| Formula | Symmetry | Case | Theory | Remark | Formation energy per atom [eV/atom] |
|---|---|---|---|---|---|
| ScRbS2 | R-3m | - | HSE06 | - | -1.9 |
| Co5FeTi7 | Cm | - | r2SCAN | doubtful | -0.2 |
| Mo2SSeTe2 | Cm | 2D sheet, 1 layer | SCAN+rVV10 | doubtful: it includes the strain energy of another functional's geometry | -0.5 |
| Ru2TiHf7 | P1 | - | PET-MAD-S 1.6 (machine-learned potential) | - | -0.3 |
| Rh2CoFeTi8 | I4/mmm | - | r2SCAN | - | -0.4 |
| Tl2ScRbCl6 | R3 | - | MACE-MPA-0 (machine-learned potential) | - | -1.8 |
| SrKSb | P6_3/mmc | - | HSE06 | doubtful: it includes the strain energy of another functional's geometry | -0.9 |
| Zr4NiGa | I422 | - | optB88-vdW | doubtful: it includes the strain energy of another functional's geometry | -0.4 |
| Cu4Ni4Rh | I4/mmm | - | r2SCAN | - | 0.1 |
| KNaTaNbS6 | P1 | - | PBEsol | - | -1.0 |
| MgCd2Cl6 | C2/m | - | LDA | doubtful: it includes the strain energy of another functional's geometry | -1.5 |
| Cd2Ag3Au4 | C2/m | - | optB88-vdW | doubtful: it includes the strain energy of another functional's geometry | -0.1 |
| GaBaLiP2 | C2/m | - | MS1 | doubtful: it includes the strain energy of another functional's geometry | -0.9 |
| Ga4Au2ReMn | C2/m | - | PBEsol | - | 0.0 |
| FeScSi | P4/nmm | - | rMS-RPBEl | doubtful: it includes the strain energy of another functional's geometry | -0.6 |
| PdPt2Sr4 | R-3m | - | r2SCAN+SOC | - | -0.7 |
| Al4P2BiAs | I-4 | - | r2SCAN | - | -0.5 |
| MoNb2Se4Te2 | P3m1 | - | MS-PBEl | doubtful: it includes the strain energy of another functional's geometry | -0.6 |
| La4H3F9 | Cm | - | PBEsol | - | -3.2 |
| ZrHfSSe3 | Cm | - | mBEEF | doubtful: it includes the strain energy of another functional's geometry | -1.5 |
| CoPtNi2Si5 | P3m1 | - | MACE-MPA-0 (machine-learned potential) | - | -0.4 |
| Al2AuTi | P4/mmm | - | MS1 | doubtful: it includes the strain energy of another functional's geometry | -0.6 |
| Ga4NiTi5 | P4/mmm | - | r2SCAN+rVV10 | doubtful: it includes the strain energy of another functional's geometry | -0.5 |
| Ru5CrV6 | Immm | - | PET-OMat-S (machine-learned potential) | - | -0.2 |
| Bi2Zn2Ca | P-3m1 | - | vdW-DF3-opt1 | doubtful: it includes the strain energy of another functional's geometry | -0.3 |
| CdZnMg4O6 | C2 | - | MACE-MPA-0 (machine-learned potential) | - | -2.3 |
| IrSc2 | Fd-3m | - | optB86b-vdW | doubtful: it includes the strain energy of another functional's geometry | -0.8 |
| CaLa2Te3 | P-3m1 | - | LDA | doubtful: it includes the strain energy of another functional's geometry | -1.6 |
| Ru2Sc3Mg | P4/mmm | - | vdW-DF2 | doubtful: it includes the strain energy of another functional's geometry | -0.5 |
| Pd2HfP2 | P-3m1 | - | r2SCAN | - | -0.8 |
| Cd2Ge2As3P | C2 | - | r2SCAN | - | -0.2 |
| BaNCOI | Pnma | - | MACE-MPA-0 (machine-learned potential) | - | -1.5 |